DFT results

- Rh4SnGe3 (Pm): r2SCAN bare conduction-electron plasma energy Ep 4.46 eV, minimum unscreened plasma energy over polarizations 2.53 eV, lowest plasmon energy 19.03 eV, total solar absorptance of an opaque surface 48 %, daylight transmittance of a 10 nm film 25 %, hyperbolic window width 0.11 eV
- orthorhombic Mg2Pt2Zn (Immm, No. 71): r2SCAN bare conduction-electron plasma energy Ep 6.50 eV, minimum unscreened plasma energy over polarizations 5.27 eV, lowest plasmon energy 10.75 eV, quasi-static Q_LSPR (−ε1/ε2) at 633 nm 0.21, total solar absorptance of an opaque surface 39 %, daylight transmittance of a 10 nm film 42 %
- trigonal La3Pt4In2Ge2 (P-3m1, No. 164): r2SCAN bare conduction-electron plasma energy Ep 3.28 eV, minimum unscreened plasma energy over polarizations 1.15 eV, lowest plasmon energy 13.27 eV, quasi-static Q_LSPR (−ε1/ε2) at 633 nm 0.31, total solar absorptance of an opaque surface 42 %, daylight transmittance of a 10 nm film 35 %
- tetragonal cobalt monoboride (CoB) (I41/amd, No. 141): r2SCAN bare conduction-electron plasma energy Ep 3.16 eV, minimum unscreened plasma energy over polarizations 2.17 eV, total solar absorptance of an opaque surface 44 %, daylight transmittance of a 10 nm film 18 %, hyperbolic window width 0.00 eV, mean imaginary dielectric constant ε₂ due to interband transitions at wavelengths of 800 to 2500 nm 30
- tetragonal Mg3CuAu12 (P4/mmm, No. 123): r2SCAN bare conduction-electron plasma energy Ep 7.54 eV, minimum unscreened plasma energy over polarizations 7.24 eV, quasi-static Q_LSPR (−ε1/ε2) at 633 nm 2.3, total solar absorptance of an opaque surface 21 %, daylight transmittance of a 10 nm film 47 %, hyperbolic window width 0.00 eV
- hexagonal YZnSi (P63/mmc, No. 194): r2SCAN bare conduction-electron plasma energy Ep 3.71 eV, minimum unscreened plasma energy over polarizations 2.59 eV, lowest plasmon energy 14.90 eV, total solar absorptance of an opaque surface 52 %, daylight transmittance of a 10 nm film 27 %, hyperbolic window width 0.00 eV
- tetragonal Sr2Rh3PtGa4 (P-4m2, No. 115): r2SCAN bare conduction-electron plasma energy Ep 3.80 eV, minimum unscreened plasma energy over polarizations 2.86 eV, lowest plasmon energy 12.73 eV, quasi-static Q_LSPR (−ε1/ε2) at 633 nm 0.49, total solar absorptance of an opaque surface 36 %, daylight transmittance of a 10 nm film 31 %
- orthorhombic Y4GeSi3 (Pmm2, No. 25): r2SCAN bare conduction-electron plasma energy Ep 3.75 eV, minimum unscreened plasma energy over polarizations 1.94 eV, lowest plasmon energy 14.94 eV, total solar absorptance of an opaque surface 52 %, daylight transmittance of a 10 nm film 33 %, hyperbolic window width 0.43 eV
- tetragonal Ca5Cu2In (I4/mcm, No. 140): r2SCAN bare conduction-electron plasma energy Ep 2.40 eV, lowest plasmon energy 10.33 eV, quasi-static Q_LSPR (−ε1/ε2) at 633 nm 0.90, total solar absorptance of an opaque surface 34 %, daylight transmittance of a 10 nm film 42 %, hyperbolic window width 0.00 eV
- hexagonal Ca2Ga (P-62m, No. 189): r2SCAN bare conduction-electron plasma energy Ep 2.61 eV, minimum unscreened plasma energy over polarizations 1.07 eV, lowest plasmon energy 3.77 eV, width of the transparent window on the high-energy side of the plasmon 0.00 eV, quasi-static Q_LSPR (−ε1/ε2) at 633 nm 1.1, total solar absorptance of an opaque surface 38 %
- tetragonal VIrPtZn (P4mm, No. 99): r2SCAN bare conduction-electron plasma energy Ep 4.24 eV, minimum unscreened plasma energy over polarizations 3.35 eV, lowest plasmon energy 12.73 eV, quasi-static Q_LSPR (−ε1/ε2) at 633 nm 0.14, total solar absorptance of an opaque surface 37 %, daylight transmittance of a 10 nm film 16 %
- ScTiSnC (P63mc): r2SCAN bare conduction-electron plasma energy Ep 3.63 eV, minimum unscreened plasma energy over polarizations 1.29 eV, lowest plasmon energy 6.86 eV, total solar absorptance of an opaque surface 46 %, daylight transmittance of a 10 nm film 27 %, hyperbolic window width 0.00 eV